compound & space group & case & method & remark & result \\
\hline
As on Si's site near the interface of SiO2 on Si(001) (model 3) & - & 1.6 Å into the amorphous SiO2 from interface 2, at a site bonded to 4 O, Fermi level at the VBM of Si, against grey As and Si & HSE & one site in one model; not checked against measurements & defect formation energy E$_f$ for q = 0 5.76 eV; defect formation energy E$_f$ for q = -1 6.69 eV \\
cubic ruthenium monosilicide & Pm$\bar{3}$m, No. 221 & neutral missing silicon atom (V$_{Si}$), rich limits from the elemental reference phases or the onset of spontaneous vacancy formation, neglecting secondary compound phases & RPBE on r²SCAN geometries & not checked against measurements & formation energy in the Ru-rich limit 0.00 eV; formation energy in the Si-rich limit 0.47 eV \\
single hydrogen atom at an oxygen vacancy site in amorphous In-Al-Zn oxide, cation ratio In:Al:Zn = 3:1:2 & - & site-averaged, Fermi level at the conduction band minimum (n-type limit), ½O$_2$ and ½H$_2$ references & HSE & a learned potential made the glass; not checked against measurements; some of its traps are shallow in r2SCAN, and may ionise in a larger cell; at some sites another trap is over 1 eV lower & E^f (q = -1) 4.42 eV \\
adsorbed Al(CH$_3$) on Al-terminated Ni$_2$Al$_3$(10$\bar{1}$1) & - & - & rev-vdW-DF2 & this method missed its lab check & energy of formation from Al(s), CH$_4$(g) and H$_2$(g) -0.04 eV \\